Computed values

HSE06 on r2SCAN geometries gives an O atom (bonded to 3 In; 3.71 Å from the defect) at interstitial H (charge +1; as a hydroxyl; nearest metals In at 2.7 Å, In at 2.7 Å, In at 2.7 Å, In at 2.8 Å and In at 2.9 Å) in In$_2$O$_3$ in the amorphous state (remark: such values missed their lab check; a learned potential made the glass) a ¹⁷O NMR quadrupolar coupling parameter C_Q of 5.00 MHz.